At the hybrid DFT (HSE06) level, Cd6TiO8 (Fm-3m) (at 6 GPa) shows a volume of 13.0 Å³ per atom.
At the optPBE-vdW level, InAl3P2SbAs (#8) ((100) biaxial strain, ε = +2%) shows a m_h* (harmonic average over directions) of 0.223 m_0.
At the DFT (r2SCAN) level, LuScNb2Si2 (#51) shows a mass per unit volume of 6.665 g/cm³ and an average nearest-neighbor distance of 2.775 angstrom.
At the DFT-LDA level, NaCu2VTe4 (#111) shows a calculated E_g (direct) of 0.518 eV.
According to hybrid DFT (HSE06), Pb5MgSe3Te3 (#156) ((11-20) biaxial strain, ε = -4.5%) has a calculated electronic band gap of 0.47 eV.
At the mBEEF level, W2MnRu3 (#123) (remark: not the ground state) shows a density of states within about 0.2 eV of the Fermi energy of 0.848 states/eV per atom and a spin polarisation in the vicinity of the Fermi level of 18.44 %.
At the MACE-MPA-0 (machine-learned potential) level, Ca3Fe2O5F2 (#139) shows an elastic stiffness coefficient c44 of 4.83 GPa and a ν_VRH of 0.417.
According to SevenNet-l3i5 (machine-learned potential), CuCo4NiGa2 (#166) has a volume of 11.6 Å³ per atom.
According to SCAN, CN2OSe2 (#19) has a calculated E_g (direct) of 1.607 eV.
At the DFT (PBEsol) level, ordered TaAs0.5P0.5 (#44) (Imm2-ordered, unlike-pair fraction 17%) shows an E_form of -0.80 eV per atom.
According to rev-vdW-DF2, C4H9N (#14) has a m_e* of 2.29 m_0.
According to DFT (r2SCAN), δ-Sb2Te (-1.5% axial strain in the [11-20] direction) has a density of states within about 0.2 eV of the Fermi energy of 0.074 states/eV per atom.